Simulation summary

Task: estimate the ωB97M(2)//PBE0-D3(BJ) result for the gas-phase reaction Lu(NEtMe)3 → Lu(NEtMe)2 + NEtMe (remark: not checked against measurements).
Answer: bond dissociation enthalpy at 298 K 346.2 kJ mol⁻¹

Task: estimate the CCSD(T)//PBE0-D3(BJ) result for the gas-phase reaction Cr(CO)5(NH3) → Cr(CO)5 + NH3 (remark: the program warned about an electronic state).
Answer: bond dissociation enthalpy at 298 K 125.6 kJ mol⁻¹

Task: estimate the ωB97M-V//PBE0-D3(BJ) result for the gas-phase reaction SiCpCl3 → SiCl3 + Cp (remark: not checked against measurements).
Answer: bond dissociation enthalpy at 298 K 320.4 kJ mol⁻¹, reaction Gibbs free energy at 298 K and 1 bar 262 kJ mol⁻¹, reaction Gibbs free energy at 500 K and 1 bar 222 kJ mol⁻¹ and reaction Gibbs free energy at 700 K and 1 bar 182 kJ mol⁻¹

Q: What does r2SCAN-D4//PBE0-D3(BJ) give for the gas-phase reaction Li(iPrCp) → Li + iPrCp (remark: not checked against measurements)?
A: The bond dissociation enthalpy at 298 K is 326.1 kJ mol⁻¹.

Task: estimate the PBE0-D3(BJ) result for the gas-phase reaction SeI → Se + I (remark: spin-orbit coupling is treated only roughly).
Answer: bond dissociation enthalpy at 298 K 202.9 kJ mol⁻¹ and entropy change of the reaction at 298 K and 1 bar 94 J/(mol K)

Task: estimate the ωB97M-V//PBE0-D3(BJ) result for the gas-phase reaction TiCp(NMe2)3 → Ti(NMe2)3 + Cp (remark: not checked against measurements; unsure, as CCSD(T) disagrees).
Answer: bond dissociation enthalpy at 298 K 323.7 kJ mol⁻¹, reaction Gibbs free energy at 298 K and 1 bar 259 kJ mol⁻¹, reaction Gibbs free energy at 500 K and 1 bar 216 kJ mol⁻¹ and reaction Gibbs free energy at 700 K and 1 bar 175 kJ mol⁻¹

Q: What does PBE0-D3(BJ) give for the gas-phase reaction SiF3(OH) → SiF2(OH) + F?
A: The bond dissociation enthalpy at 298 K is 655.5 kJ mol⁻¹ and the entropy change of the reaction at 298 K and 1 bar is 151 J/(mol K).

Task: estimate the ωB97M(2)//PBE0-D3(BJ) result for the gas-phase reaction SnMe3(OMe) → SnMe3 + OMe (remark: not checked against measurements).
Answer: bond dissociation enthalpy at 298 K 347.0 kJ mol⁻¹

Task: estimate the CCSD(T)//PBE0-D3(BJ) result for the gas-phase reaction Ba(OtBu)2 → Ba(OtBu) + OtBu (remark: not checked against measurements).
Answer: bond dissociation enthalpy at 298 K 393.9 kJ mol⁻¹

Q: What does PBE0-D3(BJ) give for the gas-phase reaction Cr(CO)5(py) → Cr(CO)5 + pyridine (py: pyridine) (remark: this method missed its lab check)?
A: The bond dissociation enthalpy at 298 K is 138.3 kJ mol⁻¹ and the entropy change of the reaction at 298 K and 1 bar is 174 J/(mol K).

Task: estimate the ωB97M-V//PBE0-D3(BJ) result for the gas-phase reaction Ga(NMe2)2(OiPr) → Ga(NMe2)2 + OiPr (remark: not checked against measurements).
Answer: bond dissociation enthalpy at 298 K 380.8 kJ mol⁻¹, reaction Gibbs free energy at 298 K and 1 bar 325 kJ mol⁻¹, reaction Gibbs free energy at 500 K and 1 bar 284 kJ mol⁻¹ and reaction Gibbs free energy at 700 K and 1 bar 243 kJ mol⁻¹

Task: estimate the ωB97M-V//PBE0-D3(BJ) result for the gas-phase reaction TaCl4(hmds) → TaCl4 + hmds (hmds: bis(trimethylsilyl)amido) (remark: not checked against measurements).
Answer: bond dissociation enthalpy at 298 K 367.3 kJ mol⁻¹, reaction Gibbs free energy at 298 K and 1 bar 295 kJ mol⁻¹, reaction Gibbs free energy at 500 K and 1 bar 246 kJ mol⁻¹ and reaction Gibbs free energy at 700 K and 1 bar 199 kJ mol⁻¹